Simulation summary

formula & space group & case & method & result \\
\hline
Mn2LaSiN & Cmcm, no. 63 & - & DFT (r2SCAN) & longest N bond length in the first coordination shell 1.925 angstrom \\
CrZr2Hf3N6 & P2/m, no. 10 & +1% uniaxial strain parallel to [100] & DFT-PBEsol & longest N bond length in the first coordination shell 2.321 angstrom; average transverse strain -0.221 % \\
orthorhombic BeSiN2 & Pna21 & -2.4% uniaxial strain along [010] & DFT-PBEsol & longest N bond length in the first coordination shell 1.775 angstrom; average transverse strain 0.413 % \\
SrBaNH & Cm, no. 8 & ε_biax = +2% in the (010) plane & DFT (r2SCAN) & longest N bond length in the first coordination shell 2.833 angstrom; strain along the (010) plane normal -0.931 % \\
C12H10Cl2HgN2O4 & P-1 & at 0.5 GPa & r2SCAN+D3(BJ) & longest N bond length in the first coordination shell 1.337 angstrom; ΔV/V -2.990 % \\
Ga2BN3 & Imm2 & at 2.5 GPa & DFT (r2SCAN) & longest N bond length in the first coordination shell 1.934 angstrom; ΔV/V -1.033 % \\
TaZrSc2N4 & P2/m, no. 10 & +2.25% uniaxial strain parallel to [001] & DFT (r2SCAN) & longest N bond length in the first coordination shell 2.306 angstrom; average transverse strain -0.521 % \\
C2H9N4O4As & Cc, no. 9 & - & r2SCAN+D3(BJ) & longest N bond length in the first coordination shell 1.037 angstrom \\
C2H8ClN5O & P-1, no. 2 & - & r2SCAN+D3(BJ) & longest N bond length in the first coordination shell 1.391 angstrom \\
C9H9NO2 & P-1, no. 2 & ε_biax = -1.2% in the (001) plane & HSE06+D3 & longest N bond length in the first coordination shell 1.024 angstrom; strain along the (001) plane normal 1.676 % \\
C7H3F2N & P21/m, no. 11 & under 2 GPa & r2SCAN+D3(BJ) & longest N bond length in the first coordination shell 1.156 angstrom; ΔV/V -11.06 % \\
C18H8N4Te2 & C2/m & -2% biaxial strain in the (001) plane & r2SCAN+D3(BJ) & longest N bond length in the first coordination shell 1.364 angstrom; strain along the (001) plane normal 0.854 % \\
ScBN2 & C2/m & -1% uniaxial strain along [100] & DFT (r2SCAN) & longest N bond length in the first coordination shell 1.565 angstrom; average transverse strain 0.415 % \\
thiourea (CH4N2S) & Pnma, no. 62 & under 1.5 GPa & r2SCAN+D3(BJ) & longest N bond length in the first coordination shell 1.019 angstrom; ΔV/V -8.899 % \\
C2N4O4Te3 & C2/c, no. 15 & +1% uniaxial strain parallel to [100] & HSE06+D3 & longest N bond length in the first coordination shell 1.897 angstrom \\
C8H10N2O3 & Cc, no. 9 & - & r2SCAN+D3(BJ) & longest N bond length in the first coordination shell 1.358 angstrom \\